Calculated properties

| Compound | Symmetry | Theory | Remark | Result |
|---|---|---|---|---|
| Li2ZnSiS4 | I-42m | r²SCAN | - | enthalpy of formation -1.15 eV/atom |
| LiLaSnTe | P4/nmm | GGA-PBE | - | average volume per atom 27.2 Å³ per atom |
| Rb2V3O8 | P4bm | r²SCAN+U | the magnetic order is undecided | maximum local magnetic moment 0.66 μ_B; magnetisation μ_0M 0.05 T; energy change from FM to the most stable non-FM ordering 0.0 meV per magnetic atom |
| Rb2Hg3Te4 | P4_2/mcm | r²SCAN+rVV10 | - | enthalpy of formation -0.54 eV/atom |
| K2AgZnF6 | P4/mmm | r²SCAN | the magnetic order is undecided | net magnetization 0.00 Bohr magnetons per atom |
| GeC4F2 | P21 | r²SCAN+rVV10 | - | average volume per atom 13.7 Å³ per atom |
| Li7TbCd2 | P4/mmm | r²SCAN | - | enthalpy of formation -0.12 eV/atom |
| KNaFeO3 | C2/m | the learned potential PET-OMATPES, at its own relaxed structure and not DFT's | - | equilibrium volume predicted by a machine-learned interatomic potential 11.65 Å³ per atom; MLFF-predicted E_form after MLFF relaxation -1.572 eV/atom; ML-potential decomposition energy (negative if stable, all structures relaxed with the same potential) 89 meV/atom |
| BaMn2Sb2 | I4/mmm | r²SCAN+rVV10 | - | enthalpy of formation -0.74 eV/atom |
| Mg3Zn3N4 | I2_13 | DD-RSH-CAM with spin-orbit coupling | - | theoretical energy gap 2.20 eV |
| Lu2GeO | P4/nmm | HSE | - | net magnetization 0.00 Bohr magnetons per atom |
| thallium bismuth ditelluride | P-3m1 | r²SCAN+rVV10 | - | net magnetization 0.00 Bohr magnetons per atom |